According to r2SCAN, the (100) surface of ScAsO3 (P21/m) has a VBM depth below vacuum of 6.4 eV.

According to r2SCAN, the Al₂CS (0001) surface (P3̄m1, no. 164) has a VBM depth below vacuum of 5.8 eV.

According to r2SCAN, the (0001) surface of LiCo4O8 (R-3m) has a VBM depth below vacuum of 5.8 eV.

According to r2SCAN+rVV10, the SnY₂I₂ (0001) surface (R3̄m, no. 166) has a VBM depth below vacuum of 4.3 eV.

According to r2SCAN, the (021) surface of BiZn8In7Al8O32 (C2/m) has a VBM depth below vacuum of 5.8 eV.

According to r2SCAN+rVV10, the ZrCuTlS₃ (0 1 0) surface (Cmcm, no. 63) has a VBM depth below vacuum of 4.1 eV.

At the r2SCAN+rVV10 level, the (0 0 1) facet of HfSe₃ (hafnium triselenide) (P2₁/m, no. 11) shows a VBM depth below vacuum of 5.6 eV.

At the r2SCAN+rVV10 level, the Ga₃SiCN₃ (1 2 0) surface (Pmn2₁, no. 31) shows a VBM depth below vacuum of 5.4 eV.

According to r2SCAN, the (110) surface of zinc-blende CoO (F-43m) has a VBM depth below vacuum of 5.0 eV.

According to r2SCAN, the Ge₂SiO₆ (1 1 0) surface (Ibam, no. 72) has a VBM depth below vacuum of 8.2 eV.

According to r2SCAN, the CdMg₂S₃ (1 1 0) surface (Cmc2₁, no. 36) has a VBM depth below vacuum of 6.7 eV.

According to r2SCAN+rVV10, the AgBaTeF (1 0 2) surface (P4/nmm, no. 129) has a VBM depth below vacuum of 3.9 eV.

At the r2SCAN+rVV10 level, the HoTeI (0 0 1) surface (Pmmn, no. 59) (remark: 4f levels left out) shows a VBM depth below vacuum of 5.8 eV.

At the r2SCAN+rVV10 level, the AuTlBr₄ (1 1 1) surface (C2/c, no. 15) shows a VBM depth below vacuum of 7.1 eV.

According to r2SCAN, the AlZnON (0 1 0) surface (Pca2₁, no. 29) has a VBM depth below vacuum of 5.8 eV.

At the r2SCAN level, the TlBSe₃ (0 1 0) surface (Cc, no. 9) shows a VBM depth below vacuum of 4.7 eV.